First-principles data

Task: estimate the rev-vdW-DF2 result for gaseous Ta(acac)(OMe)4 (from the crystal with space group Pbca, 8 formula units per primitive cell).
Answer: dipole moment 4.75 D and mean Ta–O bond distance 1.995 Å

Task: estimate the scalar-relativistic r²SCAN result for an isolated pair of neutral In and Sb atoms (lowest electronic state found, positive if the Sb end is positive).
Answer: dipole moment at a separation of 0.35 Å -1.06 D, dipole moment at a separation of 0.4 Å -1.22 D, dipole moment at a separation of 0.45 Å -1.41 D, dipole moment at a separation of 0.5 Å -0.63 D, dipole moment at a separation of 0.6 Å -0.79 D and dipole moment at a separation of 0.7 Å 0.34 D

Q: What does scalar-relativistic r²SCAN give for the Ne + Mn system (two neutral atoms in free space) (μ < 0 if Mn is δ−, lowest-energy electronic solution found)?
A: The dipole moment at a separation of 0.4 Å is 1.91 D, the dipole moment at a separation of 0.45 Å is 2.04 D, the dipole moment at a separation of 0.5 Å is 1.57 D, the dipole moment at a separation of 0.6 Å is 0.43 D, the dipole moment at a separation of 0.7 Å is -0.71 D and the dipole moment at a separation of 0.8 Å is -1.69 D.

Q: What does PBE0-D3(BJ) give for gaseous AlH2Cl?
A: The dipole moment is 1.29 D, the ε_HOMO is -8.59 eV, the calculated ΔE_HOMO-LUMO is 6.91 eV, the E_ZPE is 37.9 kJ mol⁻¹, the standard entropy S° at 298 K is 253 J/(mol K) and the calculated harmonic wavenumber of the strongest IR absorption band is 773 1/cm.

Task: estimate the ωB97X-D3(BJ) result for gaseous PtH2(PF3)3.
Answer: dipole moment 0.00 D

Q: What does PBE0-D3(BJ) give for gaseous Ga(OSiMe3)3?
A: The dipole moment is 0.02 D, the ε_HOMO is -7.93 eV, the calculated ΔE_HOMO-LUMO is 7.05 eV, the E_ZPE is 908.6 kJ mol⁻¹, the standard entropy S° at 298 K is 762 J/(mol K) and the calculated harmonic wavenumber of the strongest IR absorption band is 950 1/cm.

Task: estimate the scalar-relativistic r²SCAN result for the V + Ba system (two neutral atoms in free space) (μ < 0 if Ba is δ−, lowest-energy electronic solution found).
Answer: dipole moment at a separation of 0.7 Å -0.34 D, dipole moment at a separation of 0.8 Å 1.52 D, dipole moment at a separation of 0.9 Å 2.31 D, dipole moment at a separation of 1 Å 2.22 D, dipole moment at a separation of 1.1 Å 2.33 D and dipole moment at a separation of 1.2 Å 0.76 D

Q: What does PBE0-D3(BJ) give for gaseous Mg(iBu)Cl?
A: The dipole moment is 2.97 D, the ε_HOMO is -7.00 eV, the calculated ΔE_HOMO-LUMO is 6.02 eV, the E_ZPE is 318.6 kJ mol⁻¹, the standard entropy S° at 298 K is 383 J/(mol K) and the calculated harmonic wavenumber of the strongest IR absorption band is 616 1/cm.